Computed values

With r2SCAN+rVV10, we obtain for LiCuO2 (space group Cmcm) a calculated density of 4.15 g/cm³, an energy relative to competing phases of 105 meV atom⁻¹ and a cohesive energy (E_coh) of 4.08 eV per atom.
With r2SCAN+D4, we obtain for C4 O2 S4 (space group P21/c) a Raman shift of the strongest line above 50 cm⁻¹ of 53 cm⁻¹, an absolute Raman efficiency of the dominant line at wavenumbers greater than 50 cm⁻¹ of 482.7 10⁻⁹ per cm and steradian, a total Raman scattering efficiency above 50 cm⁻¹ (excluding LO modes) of 2463.3 10⁻⁹ per cm and steradian, an integrated intensity of the strongest Raman mode normalized to the total spectral area of 20 % and a maximum zone-center phonon frequency without the nonanalytic correction of 1709 cm⁻¹.
Calculations on CoIrGe2 (space group P21/m) with r²SCAN yield a G of 74 GPa and a modulus of elasticity of 193 GPa.
Calculations on Ca2La2C (space group R-3m) with r2SCAN+rVV10 yield a net magnetic moment μ of 0.00 μB/atom.